formula	space group	case	functional	result
Au3Li	P4/mmm	constrained to the Au3Zn lattice	LDA	lowest ω_opt(Γ) (< 0 if imaginary) 69.99 1/cm
K4SiGeP4	I222	-	SevenNet-0 (machine-learned potential)	lowest ω_opt(Γ) (< 0 if imaginary) 73.73 1/cm
Tl4SiGe3P4	Cm	-	PBEsol	lowest ω_opt(Γ) (< 0 if imaginary) 29.98 1/cm
InGa2BSb4	Pm	(001) in-plane biaxial strain of +1%	MACE-MPA-0 (machine-learned potential)	lowest ω_opt(Γ) (< 0 if imaginary) 37.47 1/cm
CaPd2GeSi	I4mm	-	MACE-MPA-0 (machine-learned potential)	lowest ω_opt(Γ) (< 0 if imaginary) 83.55 1/cm
double antiperovskite Na6OSI2	-	-	MACE-MPA-0 (machine-learned potential)	lowest ω_opt(Γ) (< 0 if imaginary) 32.95 1/cm
GaAsS3Se	P1	-	SevenNet-l3i5 (machine-learned potential)	lowest ω_opt(Γ) (< 0 if imaginary) 54.99 1/cm
Sc2PBi	P63/mmc	-	PBEsol	lowest ω_opt(Γ) (< 0 if imaginary) 51.74 1/cm
BaCa2Mg	Fm-3m	-	PBEsol	lowest ω_opt(Γ) (< 0 if imaginary) 104.4 1/cm; electron mean free path λ (300 K) 8.742 nm
YZn3N3	P63/mmc	-	PBEsol	lowest ω_opt(Γ) (< 0 if imaginary) 54.65 1/cm; average lattice thermal conductivity at room temperature 6.681 W m-1 K-1; in-plane (⊥ c) lattice thermal conductivity at room temperature 7.493 W m-1 K-1; lattice thermal conductivity in the c direction at room temperature 5.057 W m-1 K-1; average κ_L at room temperature (isotopically pure) 6.954 W m-1 K-1
CsNa2InCl6	R3	-	PBEsol	lowest ω_opt(Γ) (< 0 if imaginary) 27.87 1/cm; mean electronic dielectric constant ε_∞ 2.800; direction-averaged n(0) 1.673; signed birefringence (n_ε − n_ω) -0.009
MgAg2GeSe4	I-4	under uniaxial strain of -0.8% in the [100] direction	r²SCAN	lowest ω_opt(Γ) (< 0 if imaginary) 20.20 1/cm